Simulation summary

tetragonal TiHf2Ge2 in P4/mbm by DFT-r2SCAN => DOS within ~0.4 eV of E_F 0.704 states/eV per atom, G_VRH 96.50 GPa, VRH Young's modulus 236.9 GPa, C11 271.7 GPa, C12 72.91 GPa, C13 94.99 GPa
WPt9In2 in P4/mmm, Zn substituting for Pt (site 1 of 4), 11.1% Zn by DFT (LDA) => DOS within ~0.4 eV of E_F 0.662 states/eV per atom
Ti3In in Pm-3n by r²SCAN+SOC => DOS within ~0.4 eV of E_F 1.343 states/eV per atom
monoclinic Pd4La3Ge4 in C2/m, Ge-site Ga (GaGe) (5-fold site), 1 of 12 replaced by rev-vdW-DF2 => DOS within ~0.4 eV of E_F 0.654 states/eV per atom
rhombohedral AlCu2Co2 in R-3m, Al-site Ga (GaAl), 1 of 7 replaced by DFT-r2SCAN (remark: doubtful: the cells may be in different spin or electronic states, so their differences needn't come from the stated change) => DOS within ~0.4 eV of E_F 0.586 states/eV per atom, total spin moment per cell 21.73 μ_B
Ag2Au6Sn in Imm2 by DFT-PBEsol => DOS within ~0.4 eV of E_F 0.307 states/eV per atom, ω_max(Γ) of the simulation cell 140.9 cm^-1, mixing enthalpy with respect to I4/mmm Au8Sn and I4/mmm Ag8Sn -30.61 meV per atom
cubic Bi2Pt3Se2 in I213 by DFT-PBEsol => DOS within ~0.4 eV of E_F 0.255 states/eV per atom
rhombohedral ZnGeH6 in R-3 by DFT-HSE06 => DOS within ~0.4 eV of E_F 0.077 states/eV per atom
orthorhombic CuMg2 in Fddd by BLYP => DOS within ~0.4 eV of E_F 0.320 states/eV per atom
tetragonal Ni3Pt3FeMn in P-4m2, Mn-site Ti (TiMn), 1 of 4 replaced by DFT-r2SCAN => DOS within ~0.4 eV of E_F 0.491 states/eV per atom, spin polarisation near the Fermi level -32.52 %, total spin moment per cell 37.99 μ_B, largest atomic spin magnetic moment 4.058 μ_B
hcp Co, substitutional Al dopant (AlCo), 1 of 36 replaced by MGGAC => DOS within ~0.4 eV of E_F 0.867 states/eV per atom, spin polarisation near the Fermi level -68.62 %, largest atomic spin magnetic moment 1.883 μ_B
monoclinic ReW3SSe7 in Pm by DFT-r2SCAN => DOS within ~0.4 eV of E_F 0.206 states/eV per atom, spin polarisation near the Fermi level 12.71 %, largest atomic spin magnetic moment 0.383 μ_B
trigonal Bi4InSe7 in P-3m1, neutral Bi vacancy (VBi) (site 2 of 2), cell size N_atoms = 36 by PBEsol+D3(BJ) (remark: doubtful: the average over energy may be far from the value at the Fermi level itself, and can even change the other way) => DOS within ~0.4 eV of E_F 0.431 states/eV per atom
HfMoSi4 in P4/mmm, neutral Si vacancy (9-fold site), 24-atom cell by DFT-r2SCAN => DOS within ~0.4 eV of E_F 0.347 states/eV per atom
monoclinic Sn2InAu4Pd in Pm by DFT-r2SCAN => DOS within ~0.4 eV of E_F 0.311 states/eV per atom
paramontroseite VO2 in Pnma, Sn substituting for V, 1 in 8 by WC => DOS within ~0.4 eV of E_F 0.490 states/eV per atom, spin polarisation near the Fermi level 95.59 %, total spin moment per cell 7 μ_B, largest atomic spin magnetic moment 1.107 μ_B